## zinc blende GeSi, vanadium incorporated on the Si sublattice, with the pure elements as reservoirs
r2SCAN with HSE06 band edges results
remark: not checked against measurements
midgap formation energy: 1.76 eV
energetically most favorable charge state, Fermi level halfway between VBM and CBM: -1 e

## elementary step CHCCH* → CHC* + CH* on NiSi(111) (Ni/Si termination) precovered with 13.0 O per nm², 1.16 nm² cell
RPBE//rev-vdW-DF2 results
remark: the layer has a lower arrangement that the search missed; the barrier may be too high, as the path starts above the reactants' lowest state; the surface itself rearranges; counts from the reactant's rearranged layer; the top may be too high, as its layer is in a higher form than the reactant's; may include a further rebuilding of the surface
transition-state energy relative to that on the clean surface, both referenced to the gas phase: 0.69 eV

## a-GaZnO (Ga:Zn = 1:1), O atom (bonded to 3 Ga and 1 Zn; to 2 Ga and 1 Zn without the defect; 2.95 Å from the defect) at interstitial H (charge -1; as a hydroxyl; nearest metals Zn at 2.2 Å, Zn at 2.4 Å, Ga at 2.5 Å, Ga at 3.0 Å and Ga at 3.0 Å)
DFT-r2SCAN results
remark: such values missed their lab check; a learned potential made the glass; metals trap two of the electrons; includes a lasting rearrangement of the glass
¹⁷O C_Q: -3.03 MHz
asymmetry parameter of the nuclear quadrupole interaction: 0.21

## dmpd (2,4-dimethylpentadienyl) H-loss step Ru(dmpd)2* → Ru(CH3C(CH)CHC(CH2)CH3)(dmpd)* + H* on Ru(0001) precovered with 7.5 NH per nm², 1.59 nm² cell, dmpd: 2,4-dimethylpentadienyl
optB88-vdW//rev-vdW-DF2 results
remark: the same calculation in rev-vdW-DF2 missed its lab check on clean surfaces' barriers; the layer has a lower arrangement that the search missed; it binds differently on the clean surface
transition-state energy relative to that on the clean surface, both referenced to the gas phase: 1.45 eV

## bare hexagonal La2O3(0001), ordered monolayer of the thiol C4H10S (R-SH → RS* + H*, R = butyl, H* on a surface anion), 4.99 molecules per nm², 2 per cell
optB88-vdW on rev-vdW-DF2 geometries results
remark: this kind of calculation missed its lab check; such changes were mostly too negative; includes a rearrangement of the surface
surface-dipole contribution to the work function change on coating (vacuum-level step, no band bending): -0.04 eV

## an O dangling bond (backed by two Al) near the interface of amorphous Al2O3 on monolayer MoS2, 1.3 Å into the amorphous Al2O3 from interface 1
HISS results
remark: one site in one model; a metastable level in HSE06; the defect moves or rebonds away from this site; includes a wider rearrangement of the stack; its depth differs with its charge; the same calculation in HSE06 missed its lab check
trap level Et(+1/0) measured from EV of the MoS2 monolayer: 0.92 eV

## atomic F adsorbed on Si-terminated Mo3Si(110) precovered with 17.7 Si per nm², 1.35 nm² cell
rev-vdW-DF2 results
remark: the search may have missed a lower arrangement of the layer
net QTAIM charge on the adsorbate: -0.87 e
adsorption-induced work function shift Δφ: 0.29 eV
highest unscaled harmonic adsorbate frequency ω_max: 602 cm⁻¹

## clean Pt(111) surface, surface Pt atom (bonded to 9 Pt, and to C of the adsorbate; 0.2 Å above the adsorbate-free surface's top heavy atom) beside reacted SiMe3(NHSiMe3) (split into C5H16NSi2 (on Pt) and CH3 (on Pt)), coverage 0.94 per nm²
RPBE ΔSCF on r2SCAN+rVV10 geometries results
remark: its lab check passed, but had no case like this; other products may be lower
Pt 4f7/2 binding energy (referenced to the Fermi level, calibrated to one measured line): 71.42 eV
Pt 4f7/2 BE shift from the substrate signal: 0.36 eV

## (110) face of RuO2 with no adsorbed species, recoil ejection of O from the surface, kick along the outward normal to the O atom, which has 2 O-Ru bonds to the surface and is outermost, 1.18 nm² cell at 0 K
r2SCAN+rVV10 on r2SCAN geometries results
remark: not checked against measurements; r2SCAN probably overstates the slab's magnetism
unrelaxed binding energy of O (cost of removal as a neutral atom, all atoms fixed): 5.72 eV

## the reaction Al(CH3CH(CH2)CH3)(iPr-amd)* → Al(CH3CH(CH2)CH3)* + iPr-amd* on Al-terminated NiAl(100), iPr-amd: N,N'-diisopropylacetamidinate
RPBE//rev-vdW-DF2 results
remark: DFT didn't follow the whole path
transition-state energy relative to the adsorbed reactant: 0.79 eV

## a-GaZnO (Ga:Zn = 1:2), O atom (bonded to 4 Zn; 3.01 Å from the defect) at interstitial H (charge -1; as a hydroxyl; nearest metals Zn at 2.2 Å, Zn at 2.4 Å, Zn at 2.5 Å, Zn at 2.6 Å and Zn at 2.7 Å)
DFT-r2SCAN results
remark: such values missed their lab check; a learned potential made the glass; metals trap two of the electrons, and in HSE06 such forms are almost never as stable as charge +1; includes a lasting rearrangement of the glass; the sign means little, as η is near 1
¹⁷O C_Q: -1.90 MHz
asymmetry parameter of the nuclear quadrupole interaction: 0.97

## the reaction Mo(CH2CHCH2)(CO)2* → Mo(CO)2* + CH2CHCH2* on Mo(111)
r2SCAN+rVV10//rev-vdW-DF2 results
remark: this method puts whole depositions too far uphill
ΔE of reaction with adsorbates at infinite separation: 0.42 eV

## the reaction SiH2Cl2* → SiH2Cl* + Cl* on Si-terminated tetragonal WSi2(112) precovered with 12.9 O per nm², 1.24 nm² cell
RPBE//rev-vdW-DF2 results
remark: the surface itself rearranges; the barrier may be too high, as the path starts above the reactants' lowest state; the layer rearranges into a higher form than its reference, and a lower one may exist; may include a further rebuilding of the surface; the reactant is unbound in this method, so this means little
transition-state energy relative to the adsorbed reactant: 2.79 eV

## MgO (magnesium oxide), nearest-neighbor H_{i}–Ga_{Mg} pair, charge +1, spin 1/2, about C4v symmetry, nucleus: Mg with 6 O at 1.93 to 2.12 Å, 2.97 Å from the atom with the most spin
DFT-HSE06 results
remark: this charge is never the stable one
CQ(²⁵Mg): -6.78 MHz
nuclear quadrupole coupling asymmetry η: 0.00
local spin population from Voronoi analysis: 0.012 electrons
PAW-sphere s spin population of the atom: 0.004 electrons
net p-electron spin within the atom's projector augmented-wave sphere: 0.004 electrons
d contribution to the site's PAW-sphere spin magnetisation: 0.002 electrons

## cassiterite (tin dioxide), Co_{Sn}, net spin 1 μB at charge 0 and 2 μB at charge -1, in a metastable form at charge -1
DD-r2SCAN results
remark: a lower electronic state was found
(−/0) level relative to the valence band maximum: 1.79 eV
(−/0) level's depth below the conduction band minimum: 2.20 eV

## free-standing (010) slab of monoclinic (P21/c) Hf0.5Zr0.5O2 with 5 cation layers, Hf and Zr in alternate planes, bare
r2SCAN on r2SCAN+rVV10 geometries results
remark: not checked against measurements
surface formation energy (mean of both faces): 1.47 J m⁻²
E − E(bulk monoclinic P21/c): 488.8 meV per cation
unsigned vacuum potential jump ΔV_vac between opposite faces: 0.01 eV